First-principles data

wurtzite GaN (No. 186), interstitial Co, charge +2, spin 3/2, about C3v symmetry, nucleus: Ga with 4 N at 1.93 to 2.00 Å, 4.03 Å from the atom with the most spin, mean of 3 alike by r2SCAN on HSE06 geometries (remark: the isotropic part lacks core polarization; in a test radical the isotropic part was over 25% off the all-electron value) => isotropic ⁶⁹Ga hyperfine coupling a 27.7 MHz, axial ⁶⁹Ga hyperfine coupling b (A∥ = a + 2b) 2.84 MHz
beta-Ga2O3 (No. 12), defect pair of a Ga vacancy and F at the O position, charge -1, spin 1/2, on the Ga site with 4 O at a mean 1.84 Å and the O site with 3 Ga at a mean 1.91 Å, about Cs symmetry, nucleus: Ga with 6 O at 1.96 to 2.04 Å, part of the defect, 3.71 Å from the atom with the most spin by DD-PBE0 on HSE06 geometries (remark: the isotropic part lacks core polarization) => isotropic ⁶⁹Ga hyperfine coupling a -1.75 MHz, axial ⁶⁹Ga hyperfine coupling b (A∥ = a + 2b) 0.38 MHz